First-principles data

r2SCAN+rVV10 run on OH-terminated amorphous InGaZnO4 (6.9 OH nm⁻²), band of the antisymmetric C-H stretch of CH3 bonded to Al (2 modes per cell) at the reacting site after the step O-H* + O-AlMe2* → (O)2AlMe* + CH4 (earlier: AlMe3 monomer binds at O-H and loses Me as CH4), lateral cell size 1.2 nm² (remark: one small patch, and a learned potential made the glass; noisy force constants; the product may have lower forms) finished: axial component of the bond's Cartesian interatomic force constant = 29.9 eV/Å²